Calculated properties

Fm-3m GeTe(110)/Pmc2_1 AlInN2(100) [wurtzite (11-20)] / r2SCAN+rVV10 with HSE06 band edges / VBO (GeTe − AlInN2) 1.67 eV / CBO (GeTe − AlInN2) -0.57 eV
Fm-3m CeO2(110) on Immm Sr2PdO3(001) / r2SCAN+rVV10 with HSE06 band edges / VBO (CeO2 − Sr2PdO3) -0.84 eV / CBO (CeO2 − Sr2PdO3) 0.60 eV